Calculated properties

When a PbI₂/BiITe heterobilayer is calculated with r2SCAN+rVV10, the interface dipole (ID) is -0.05 eV.
When holes in Ba₃SbBO₃ (P6₃/mmc, hexagonal) is calculated with r2SCAN+SOC, the maximum PF/τ at 900 K is 32 ×10¹⁰ W/(m K² s).
We ran r2SCAN meta-GGA on the 197Au Mössbauer spectrum of AuPd₄Cr (C2/m, monoclinic) and found that its QS(Au) is 0.80 mm/s, its electric field gradient Vzz at Au is 7.32 ×10²¹ V/m² and its EFG asymmetry (Au) is 0.40.
We ran r2SCAN meta-GGA on TaBa₅N₄F₂ (Amm2, orthorhombic) and found that its atomic volume is 21.8 Å^3/atom.
We ran HSE06+SOC on holes in C₄H₆ClLiO₆ (P1̄, triclinic) (remark: The holes are so heavy that they may hop rather than move in bands, which the calculation assumes) and found that its maximum PF/τ at 900 K is 3.5 ×10¹⁰ W/(m K² s).
We ran HSE06+SOC on IrS2 (Pnma) and found that its intrinsic Seebeck coefficient at 900 K with DOS scattering is -96 μV K⁻¹.
We ran r2SCAN meta-GGA on Pt₂Y₆AsSe₃ (C2/m, monoclinic) and found that its ΔE_hull is 43 meV atom⁻¹, its cohesive energy per atom is 5.64 eV/atom, its N(EF) is 0.25 per eV per atom, its γ_bare is 7.2 mJ/(mol K²), its crystal density is 6.95 g/cc and its E_form (SOC) is -1.753 eV/atom.
When O on the Cl site in PbFCl-type NdOCl is calculated with HSE06 hybrid DFT (remark: 4f levels left out), the ε(+1/0) − Ev is 2.06 eV, the Ec − ε(+1/0) is 4.01 eV, the ε(0/-1) − Ev is 2.39 eV and the Ec − ε(0/-1) is 3.67 eV.
We ran r2SCAN+SOC on Pt₄RhBa₂Sb₃ (P4̄m2, tetragonal) and found that its orbital moment per Rh atom (M ∥ c) is 0.116 μ_B and its Rh orbital magnetic moment (spin quantization axis along a) is 0.132 μ_B.
When a substitutional Mn impurity at the Pb site in 4BS (Pb₅O₈S) (site 4e at 0.38 0.06 0.62) is calculated with r2SCAN with HSE06 band edges (remark: further charges may be stable), the ε(+1/0) − Ev is 1.23 eV and the Ec − ε(+1/0) is 2.21 eV.
We ran r2SCAN+rVV10 on Ca5BiP2 (I4/mcm) and found that its occupation n_6s per Bi atom is 1.8, its occupied Bi 6s band centre relative to the VBM is -10.51 eV, its occupation n_6p per Bi atom is 4.9, its occupied Bi 6p band centre relative to the VBM is -1.93 eV, its occupation n_3p per P atom is 5.0 and its occupied P 3p band centre relative to the VBM is -2.13 eV.
We ran r2SCAN+SOC on CoFeSi₂ (Cm, monoclinic) and found that its orbital contribution to the Fe magnetic moment with spins oriented along [1 0 0.82] is 0.010 μ_B, its orbital contribution to the Co magnetic moment with spins oriented along [1 0 0.82] is 0.017 μ_B and its Fe orbital magnetic moment (spin quantization axis along b) is 0.011 μ_B.
When holes in Sn₅SrBa₄O₁₅ (P4/mmm, tetragonal) is calculated with HSE06+SOC, the Seebeck coefficient at 300 K and a carrier concentration of 1e+18 cm⁻³ is 659 μV K⁻¹, the Seebeck coefficient at 300 K and a carrier concentration of 1e+19 cm⁻³ is 463 μV K⁻¹, the Seebeck coefficient at 300 K and a carrier concentration of 1e+20 cm⁻³ is 279 μV K⁻¹ and the Seebeck coefficient at 300 K and a carrier concentration of 1e+21 cm⁻³ is 126 μV K⁻¹.
When Ag₂O₃ (Fdd2, orthorhombic) is calculated with GW (G0W0 from r2SCAN), the theoretical bandgap is 1.18 eV.
When CdCu₂GeSe₂S₂ (Fmm2, orthorhombic) is calculated with r2SCAN meta-GGA, the RMS atomic displacement (Cu, a axis, 298 K) is 0.137 Å, the root-mean-square displacement of copper atoms along b at 298 K is 0.126 Å, the Cu c-axis RMS displacement at 298 K is 0.137 Å, the RMS atomic displacement (Cd, a axis, 298 K) is 0.122 Å, the root-mean-square displacement of cadmium atoms along b at 298 K is 0.122 Å and the Cd c-axis RMS displacement at 298 K is 0.135 Å.
When PtCo (P4/nmm, tetragonal) is calculated with r2SCAN meta-GGA, the electric field gradient Vzz at Pt is 4.52 ×10²¹ V/m² and the EFG asymmetry (Pt) is 0.00.